{"compound": "CuSbS", "space_group": "Pnma, no. 62", "method": "HSE06 hybrid DFT", "calculated min. direct gap [eV]": 0.64, "calculated E_gap with SO coupling [eV]": 0.58}
{"compound": "NiO(OH)", "space_group": "Cm, no. 8", "method": "r2SCAN+U+rVV10", "net magnetization [μB/atom]": 0.25}
{"compound": "Sc₅Se₇", "space_group": "P1̄, no. 2", "method": "r2SCAN+rVV10", "bulk modulus B0 [GPa]": 61}
{"compound": "orthorhombic Cu₂ZnSiSe₄", "method": "r2SCAN meta-GGA", "V/N [A^3/atom]": 21.1}
{"compound": "Ca₂Pd₃Al", "space_group": "R3̄m, no. 166", "method": "r2SCAN meta-GGA", "theoretical density [g cm⁻³]": 6.26, "signed distance to the hull of all other phases (positive above) [meV atom⁻¹]": -31, "atomisation energy per atom [eV/atom]": 4.16, "N(EF) [per eV per atom]": 0.41}
{"compound": "Rh₂PtSn₄", "space_group": "R3̄m, no. 166", "method": "r2SCAN meta-GGA", "modulus of rigidity (G) [GPa]": 46, "E [GPa]": 124}
{"compound": "Ta8Au", "space_group": "I4/mmm", "method": "r2SCAN meta-GGA", "bulk modulus B0 [GPa]": 208}
{"compound": "wurtzite-stannite Cu₂MgSiS₄", "system": "N interstitial", "method": "r2SCAN, against HSE06's band edges", "acceptor CTL w.r.t. VBM [eV]": 1.45, "distance of the deepest charge transition level from the closer band edge [eV]": 1.45}
{"compound": "wurtzite-derived Zn₂PN₃", "method": "HSE06+D3", "V/N [A^3/atom]": 10.2}
{"compound": "FeCo₅", "space_group": "Cmmm, no. 65", "method": "r2SCAN meta-GGA", "modulus of rigidity (G) [GPa]": 112, "E [GPa]": 283}
{"compound": "Cu3In", "space_group": "P63/mmc", "method": "r2SCAN+rVV10", "calculated E_gap [eV]": 0.00}
{"compound": "BiIrO₄ (100)", "space_group": "C2/c, no. 15", "method": "r2SCAN meta-GGA", "r²SCAN ΔE_ads(Cl) [eV]": -0.02}
{"compound": "NaGaP", "space_group": "C2/m", "method": "r2SCAN+rVV10", "net magnetization [μB/atom]": 0.00}
{"compound": "luzonite-type In₃GaAs₄", "space_group": "P4̄3m, no. 215", "system": "Ni substituting for In", "method": "the study of a defect (r2SCAN+rVV10, against HSE06's band edges)", "ΔHf of the defect at EF = E_VBM + Eg/2 in its most favorable growth limit [eV]": 1.61}
{"compound": "Y₂InSn₃ (010)", "space_group": "Cmmm, no. 65", "method": "r2SCAN meta-GGA", "E_vac − EF [eV]": 3.56}
{"compound": "Zr₂TiN (103)", "space_group": "Immm, no. 71", "method": "r2SCAN meta-GGA", "E_vac − EF [eV]": 3.61}
{"compound": "Cr23C6-type Sc₂Ni₂₁B₆", "method": "r2SCAN meta-GGA", "bulk modulus B0 [GPa]": 230}
{"compound": "Tl₂ZrTe₃", "space_group": "P2₁/m, no. 11", "method": "QSGW", "smallest direct gap from quasiparticle self-consistent GW [eV]": 0.81}
{"compound": "Bi₃ScS₆", "space_group": "R3̄, no. 148", "system": "Mg substituting for Bi", "method": "the study of a defect (r2SCAN, against HSE06's band edges)", "ΔHf of the defect at EF = E_VBM + Eg/2 in its most favorable growth limit [eV]": 0.50}
{"compound": "YSi2", "space_group": "I4/mmm", "method": "r2SCAN meta-GGA", "theoretical density [g cm⁻³]": 4.20, "signed distance to the hull of all other phases (positive above) [meV atom⁻¹]": 367, "atomisation energy per atom [eV/atom]": 4.76, "N(EF) [per eV per atom]": 0.47, "experiment": "YSi2 (orthorhombic, distorted ThSi2 type, Imma): density 4.5 g/cm³"}
{"compound": "Rb₅DyO₄", "space_group": "Pmmn, no. 59", "method": "a learned potential, on slabs that it relaxed and DFT didn't", "Wulff-averaged surface energy from slabs optimized by a machine learning interatomic potential without DFT relaxation [J/m²]": 0.37, "area fraction of the dominant facet family in the Wulff shape (MLIP-relaxed slabs, no DFT relaxation) [%]": 41, "flatness of the Wulff polyhedron based on surface slabs relaxed only with a machine-learned force field": 1.4, "Wulff shape elongation (MLIP-relaxed slabs, no DFT relaxation)": 1.03, "equilibrium morphology sphericity (slabs optimised by ML potential, not by DFT)": 0.891}
{"compound": "BiNiVO₅", "space_group": "P1̄, no. 2", "method": "r2SCAN+U", "net magnetization [μB/atom]": 0.00}
{"compound": "V5Sb4", "space_group": "I4/m", "method": "r2SCAN meta-GGA", "elongation of the equilibrium crystal habit": 1.99, "flatness of the equilibrium crystal habit": 1, "surface area fraction of the dominant form on the equilibrium crystal shape [%]": 71, "⟨γ⟩_Wulff [J/m²]": 0.70, "formation energy E_f of 5 nm NPs [eV/atom]": -0.081, "sphericity Ψ of the equilibrium particle shape": 0.83}
{"compound": "Zn₂SiS₄", "space_group": "I4̄2m, no. 121", "method": "r2SCAN meta-GGA", "V/N [A^3/atom]": 20.7}
{"compound": "half-Heusler ScPtSb", "method": "r2SCAN+rVV10", "formation energy per atom [eV/atom]": -1.29}
{"compound": "Mn5Si2", "space_group": "P41212", "method": "r2SCAN meta-GGA", "remark": "the magnetic order is undecided", "maximum atomic magnetic moment μ_max [μ_B]": 3.56, "μ0M [T]": 0.13, "absolute spin polarisation at the Fermi level [%]": 5}
{"compound": "MnFe₆Co", "space_group": "R3̄m, no. 166", "system": "H interstitial", "method": "r2SCAN meta-GGA", "binding energy for single-H insertion [eV]": -0.07, "excess volume of the cell with one added H atom over the pristine cell [Å^3]": 2.0, "ΔM_tot of the cell on adding one H atom [μ_B]": -0.14, "decrease in total magnetic moment on adding one H atom [μ_B]": 0.14}
{"compound": "Bi2GeO5", "space_group": "C2/m", "method": "HSE06 hybrid DFT", "calculated E_gap [eV]": 3.87, "experiment": "Bi2GeO5 (orthorhombic, Cmc21): optical gap 3.35 eV (powder, nanostructure, from absorption edge near 370 nm, nanosheet microflowers, UV-vis diffuse reflectance)"}
{"compound": "LiNiVO₄ (001)", "space_group": "Imma, no. 74", "method": "r2SCAN+U", "energy of adsorption Ead of H bound to an anion [eV]": -0.02}
{"compound": "Cs₂CeO₃ (100)", "space_group": "Cmc2₁, no. 36", "method": "r2SCAN meta-GGA", "surface formation energy [J/m²]": 0.31}
{"compound": "CoNi₇Si₈", "space_group": "Pm, no. 6", "method": "r2SCAN meta-GGA", "net magnetization [μB/atom]": 0.00}
{"compound": "Hf₂N", "space_group": "Pnnm, no. 58", "system": "spin-restricted", "method": "r2SCAN meta-GGA", "bulk modulus B0 [GPa]": 200}